Computed values

1. second intermediate in the aqueous cleavage of the Ti-O bond of Ti(OH)3-OSi(OH)3 (a cluster model of a silicate of Ti) by HF with H3O⁺, 3 further explicit waters, etchant at 1 mol/L, its parts already together, a path on which the metal first binds the new group; at this point: with the bond whole and a new group other than water on the metal: B3LYP-D4/C-PCM Ti–O_LG distance (LG: leaving group) 2.459 angstrom, angle between the newly formed bond and the leaving-group bond 82 degrees
2. second transition state of Ti-O bond breaking during aqueous etching of TiO2 with H3PO4 (modeled by the Ti(OH)3-OTi(OH)3 cluster), 4 further explicit waters, etchant at 1 mol/L, a path on which the metal first binds the new group; at this point: Ti-O breaks: B3LYP-D4/C-PCM Ti–O_LG distance (LG: leaving group) 2.477 angstrom, modulus of the imaginary frequency ωi 190 cm-1
3. gas-phase proton-transfer reaction Ti(CH3O)Br3 + CH3OH → Ti(CH3O)2Br2 + HBr: ωB97X-D3(BJ) newly formed Ti–O bond distance in product 1 1.74 angstrom, Mayer bond index for the Ti-O bond formed in the first product 1.12, q_Hirshfeld(Ti) in product 1 0.49 e, H-Br distance (new bond, second product) 1.42 angstrom, second-product Mayer bond order for the newly created H–Br bond 0.99
4. the first transition state in the aqueous cleavage of the Ti-O bond of TiF3-OTi(OH)3 (a cluster model of TiO2) by HF, 3 further explicit waters, etchant at 1 mol/L, a path on which the metal first binds the new group; at this point: Ti-F forms and H transfer: B3LYP-D4/C-PCM Ti–O_LG distance (LG: leaving group) 1.780 angstrom, modulus of the imaginary frequency ωi 88 cm-1, Ti-F distance (forming bond) 2.945 angstrom, ∠(forming bond, bond to LG) 72 degrees